Calculated properties

Formula  System  Method  Remark  Nuclear quadrupole coupling constant e²qQ/h of ⁶³Cu [MHz]
zinc(II) oxide  complex formed by a substitutional Mg impurity at the Zn site and a substitutional Cu impurity at the Zn site, charge +1, spin 1, about C1 symmetry, nucleus: Cu with 4 O at 1.89 to 1.90 Å, part of the defect and with the most spin  DD-PBE0 on HSE06 geometries  not checked against measurements  -60.2